DFT results

Calculations on H on an interstitial site of the Al-terminated θ-CuAl2(001) / N-terminated WC-type TaN(0001) coincidence interface (lowest-energy interstitial site, 1 solute per 1.08 nm², 3:15 surface-cell coincidence, twist 15°, TaN strain 0.1% and -3.7%) with r2SCAN (remark: not checked against measurements; an idealized interface, with no sites tried inside the TaN) yield an E_seg relative to a bulk CuAl2 interstitial site (negative = bound) of -0.54 eV.